- ZnCsP (P63/mmc): DFT (PBEsol) (remark: doubtful) total (electronic + ionic) dielectric constant 13.8
- MgSnO3 (C2/m): DFT (PBEsol) total (electronic + ionic) dielectric constant 12.5 [lab value: MgSnO3 (phase not stated): static permittivity 33 (ceramic, 293 K, at 1 MHz)]